Computed values

- Bi₃SbTe₆ in R-3m, No. 166, interstitial nitrogen atom (Nᵢ), ordered alloy, chemical potentials referenced to the elemental phases: rev-vdW-DF2 with HSE06 band edges (remark: a lower state may be missing; not checked against measurements) ΔHf (EF = E_VBM + Eg/2) 2.27 eV, thermodynamically stable charge state at EF = E_VBM + Eg/2 -1 e
- rhombohedral yttrium oxyfluoride in R-3m, No. 166, potassium at the yttrium position (KY), each chemical potential set to the energy per atom of the pure element: r2SCAN with HSE06 band edges (remark: not checked against measurements) ΔHf (EF = E_VBM + Eg/2) 6.32 eV, thermodynamically stable charge state at EF = E_VBM + Eg/2 -2 e
- ZrSiO₄ (zirconium silicate) in I4₁/amd, No. 141, interstitial chlorine atom (Clᵢ), each chemical potential set to the energy per atom of the pure element: hybrid DFT (HSE06) (remark: a lower state may be missing; not checked against measurements) ΔHf (EF = E_VBM + Eg/2) 5.56 eV, thermodynamically stable charge state at EF = E_VBM + Eg/2 -1 e, E_form at the VBM (q = +4) -0.21 eV, E_form at the VBM (q = +3) 0.26 eV, E_form at the VBM (q = +1) 3.59 eV, E_form at the VBM (q = -1) 8.79 eV
- GaAl₃P₄ in P-43m, No. 215, carbon at the aluminum position (CAl), ordered alloy, chemical potentials referenced to the elemental phases: rev-vdW-DF2 with HSE06 band edges (remark: not checked against measurements) ΔHf (EF = E_VBM + Eg/2) 4.45 eV, thermodynamically stable charge state at EF = E_VBM + Eg/2 1 e
- stibnite Sb2S3 in Pnma, Ba on Sb's site, on the 4c site with 6 S neighbours at a mean 2.84 Å, with the pure elements as reservoirs: hybrid DFT (HSE06) (remark: not checked against measurements) ΔHf (EF = E_VBM + Eg/2) -3.93 eV, thermodynamically stable charge state at EF = E_VBM + Eg/2 -1 e, E_form at the VBM (q = +1) -3.99 eV, E_form at the VBM (q = -1) -3.02 eV
- Al4Sb3As in P-43m, interstitial O, an ordered alloy, with the pure elements as reservoirs: rev-vdW-DF2 with HSE06 band edges (remark: a lower state may be missing; not checked against measurements) ΔHf (EF = E_VBM + Eg/2) -2.34 eV, thermodynamically stable charge state at EF = E_VBM + Eg/2 -2 e
- monoclinic arsenic triselenide, gold at the arsenic position (AuAs), Wyckoff site 4e with 3 Se neighbors at an average distance of 2.43 Å, chemical potentials set to those of the pure elements: hybrid DFT (HSE06) (remark: not checked against measurements) ΔHf (EF = E_VBM + Eg/2) 1.31 eV, thermodynamically stable charge state at EF = E_VBM + Eg/2 -1 e, E_form at the VBM (q = +2) 0.56 eV, E_form at the VBM (q = -1) 2.33 eV, E_form at the VBM (q = -2) 3.82 eV
- luzonite Ga3AlAs4 in P-43m, interstitial Fe, an ordered alloy, with the pure elements as reservoirs: hybrid DFT (HSE06) (remark: a lower state may be missing; a hybrid suits this metal reservoir poorly; not checked against measurements) ΔHf (EF = E_VBM + Eg/2) 1.75 eV, thermodynamically stable charge state at EF = E_VBM + Eg/2 1 e, E_form at the VBM (q = +2) 0.67 eV, E_form at the VBM (q = +1) 0.91 eV, E_form at the VBM (q = 0) 2.50 eV